Calculations on Mn on the Ag site (MnAg) (next to 3 Ag and 5 Te) in triclinic Ag2Te2Se in P-1 (site fraction 1/12) with HSE06 (remark: doubtful: it includes the strain energy of another functional's geometry) yield an energy of substitution of -1.4 eV.
Calculations on Cd on the Mg site (CdMg) in tetragonal BaCaMgAu2 in I-4m2 (site fraction 1/5) with PET-OMAD-S (machine-learned potential) yield an energy of substitution of -0.1 eV.
With PBEsol, we obtain for Zn on a lattice site (ZnAl) in hcp Al in P63/mmc (site fraction 1/48) (remark: doubtful) an energy of substitution of 0.1 eV.
With LDA, we obtain for Sr on the Ca site (SrCa) in hexagonal CaNi3Si2 in P6/mmm (site fraction 1/6) (remark: doubtful: it includes the strain energy of another functional's geometry) an energy of substitution of 0.7 eV.
With SG4, we obtain for Rh on the In site (RhIn) in monoclinic In2Si2O7 in C2/m (site fraction 1/8) (remark: doubtful: it includes the strain energy of another functional's geometry) an energy of substitution of 3.4 eV.
Calculations on Mg on the Zn site (MgZn) in monoclinic Ag4Zn in C2/m (site fraction 1/7) with r²SCAN yield an energy of substitution of -0.4 eV.
With r²SCAN, we obtain for Ti on the Mo site (TiMo) in A15 Mo3Ge (site fraction 1/24) an energy of substitution of -1.2 eV.
With LDA, we obtain for La on the Y site (LaY) in tetragonal BaYSe2F in P4/mmm (site fraction 1/8) (remark: doubtful: it includes the strain energy of another functional's geometry) an energy of substitution of 0.7 eV.
Calculations on Sb on the Sn site (SbSn) in hexagonal SrCaNi4Sn2 in P-6m2 (site fraction 1/8) with SevenNet-l3i5 (machine-learned potential) yield an energy of substitution of -0.3 eV.
With AM05, we obtain for La substituting for Ti in C15 TiCo2 in Fd-3m (1 in 8) (remark: doubtful: it includes the strain energy of another functional's geometry) an energy of substitution of 1.9 eV.
Calculations on Rh on the Sc site (RhSc) in rocksalt ScSe (site fraction 1/16) with TM (remark: doubtful: it includes the strain energy of another functional's geometry) yield an energy of substitution of 1.7 eV.
Calculations on Re on the Ga site (ReGa) in tetragonal MnGaGe in P4/nmm (site fraction 1/8) with r2SCAN+rVV10 (remark: doubtful: it includes the strain energy of another functional's geometry) yield an energy of substitution of 1.0 eV.
Calculations on In substituting for Au in Zr6NbAu in C2/m (1 in 4) with r²SCAN (remark: doubtful) yield an energy of substitution of 0.1 eV.
Calculations on Ga on the Sn site (GaSn) (site 1 of 2) in orthorhombic AuAg12Sn3 in Amm2 (site fraction 1/6) with WC (remark: doubtful: it includes the strain energy of another functional's geometry) yield an energy of substitution of 0.0 eV.
Calculations on S on the Se site (S_Se) in 1T-VSe2 (site fraction 1/18) with HSE06+D3(BJ) (remark: doubtful: the cells may differ in a second way, such as a distortion that only some of them made, so their differences needn't come from the stated change) yield an energy of substitution of -0.9 eV.
With HSE06, we obtain for Pb on the Li site (PbLi) in cubic Cs2LiTlCl6 in Fm-3m (site fraction 1/4) (remark: doubtful: it includes the strain energy of another functional's geometry) an energy of substitution of 2.1 eV.
With HSE06, we obtain for In substituting for Ag in NbMo5PtAg in Pmm2 (1 in 4) an energy of substitution of -1.2 eV.
With PBEsol, we obtain for Fe on the B site (FeB) in c-BN (site fraction 1/27) (remark: doubtful) an energy of substitution of 7.1 eV.
Calculations on Te on the Br site (TeBr) (site 4 of 5) in triclinic Y6NiBr10 in P-1 (site fraction 1/20) with HSE06 yield an energy of substitution of 1.5 eV.
Calculations on Pb on the Bi site (PbBi) in rhombohedral SrBi2O4 in R-3m (site fraction 1/8) with LDA (remark: doubtful: it includes the strain energy of another functional's geometry) yield an energy of substitution of 1.2 eV.
With HSE06, we obtain for S on the O site (SO) (next to 2 Sb) in trigonal Ba3AlSb2O9 in P-3m1 (site fraction 1/18) an energy of substitution of 3.7 eV.
Calculations on Zr on a lattice site (Zr_V) in cubic V in Im-3m (site fraction 1/32) with r²SCAN yield an energy of substitution of 1.0 eV.
Calculations on Zr substituting for Sr in SrCaGe in P31m (1 in 9) with HSE06 yield an energy of substitution of 1.7 eV.
Calculations on Ru on the Ir site (RuIr) in monoclinic Ba2Ir2BSn2 in C2/m (site fraction 1/8) with r²SCAN yield an energy of substitution of 0.8 eV.
Calculations on As on the Te site (AsTe) (site 2 of 2) in triclinic Ge7S3Se2Te2 in P1 (site fraction 1/4) with LDA yield an energy of substitution of 0.2 eV.
Calculations on Cd on the Ti site (CdTi) in monoclinic Ti2Pd3 in C2/m (site fraction 1/12) with r²SCAN yield an energy of substitution of 0.4 eV.
Calculations on Ag on the Ni site (AgNi) in cubic Pt7Ni in Fm-3m (site fraction 1/4) with r²SCAN yield an energy of substitution of 0.0 eV.
Calculations on Ta substituting for Sc in Heusler ScPd2Sn in Fm-3m (1 in 8) with r²SCAN yield an energy of substitution of 2.2 eV.
Calculations on Sb on the Te site (SbTe) in orthorhombic ordered ZnSe0.75Te0.25 in Pmm2 (site fraction 1/4) with rVV10 yield an energy of substitution of 1.3 eV.
Calculations on Mn on a lattice site (MnSi) in hexagonal diamond Si (site fraction 1/72) with PBEsol (remark: doubtful) yield an energy of substitution of 2.3 eV.
Calculations on As on the N site (AsN) (site 1 of 3) in rhombohedral Hf6CN5 in R-3 (site fraction 1/20) with r2SCAN+SOC (remark: doubtful: it includes the strain energy of another functional's geometry) yield an energy of substitution of 4.7 eV.
With r²SCAN, we obtain for Cd on the Zr site (CdZr) (12-fold site) in tetragonal Zr5Te4 in I4/m (site fraction 1/15) an energy of substitution of 1.1 eV.